Computed values

Calculations on a neutral Nb vacancy in Ta2NbC3 (space group P-3m1) (24-atom cell, from the pure elements) with WC (remark: doubtful: it includes the strain energy of another functional's geometry) yield a formation energy of 4.8 eV.

Calculations on Va(P)⁰ in ordered AlAs0.5P0.5 (space group No. 115) (64-atom cell, μi = μi(pure element)) with DFT-LDA yield a formation energy of 4.3 eV.

With PET-OMAD-S (machine-learned potential), we obtain for Va(O)⁰ (site 1 of 2) in silicon(IV) oxide (SiO2) (space group No. 182) (supercell size: 36 atoms, chemical potential limit: Si-rich) a formation energy of 0.9 eV.

Calculations on a neutral Fe-on-Co antisite (6-fold site) in Fe3Co3O8 (space group R-3m) (28-atom cell, from the pure elements) with GGA-PBEsol yield a formation energy of -0.2 eV.

With PET-OMat-S (machine-learned potential), we obtain for H(i)⁰ in wurtzite indium mononitride (space group No. 186) (supercell size: 36 atoms, chemical potential limit: N-rich) a formation energy of 0.5 eV.

With revPBE, we obtain for a neutral N vacancy in rock-salt TiN (space group Fm-3m) (32-atom cell, Ti-rich) (remark: doubtful: it includes the strain energy of another functional's geometry) a formation energy of -0.8 eV.

Calculations on Al(Cd)⁰ in ordered Mg0.5Cd0.5Sc2Al (space group No. 166) (32-atom cell, μi = μi(pure element)) with PET-MAD-S 1.6 (machine-learned potential) yield a formation energy of -0.2 eV.

Calculations on a neutral C interstitial in BiTe (space group P-3m1) (36-atom cell, Bi-rich) with DFT-LDA (remark: doubtful: it includes the strain energy of another functional's geometry) yield a formation energy of 5.1 eV.

Calculations on Va(Si)⁰ in β-trisilicon tetranitride (space group No. 176) (supercell size: 28 atoms, chemical potential limit: N-rich) with PET-OMat-S (machine-learned potential) yield a formation energy of 8.5 eV.

With r²SCAN, we obtain for Va(Cu)⁰ in MoSi2-type Hf2Cu (space group No. 139) (supercell size: 27 atoms, chemical potential limit: Hf-rich) a formation energy of 0.9 eV.

Calculations on Ta(W)⁰ in Ta3WN4 (space group No. 187) (32-atom cell, μi = μi(pure element)) with MS2 (remark: doubtful: it includes the strain energy of another functional's geometry) yield a formation energy of -2.7 eV.

Calculations on Pt(Te)⁰ in PtSeTe (space group No. 156) (27-atom cell, μi = μi(pure element)) with GGA-PBEsol yield a formation energy of 1.4 eV.